Calculated properties

Compound & Space group & Functional & Remark & Harmonic mean of the directional hole effective masses [m_e] \\
\hline
Cd3HgZn3Te7 & R3m, no. 160 & r²SCAN & - & 0.219 \\
ordered Cs0.5Rb0.5Ga0.5In0.5O2 & P2/m, no. 10 & r²SCAN & doubtful & 1.498 \\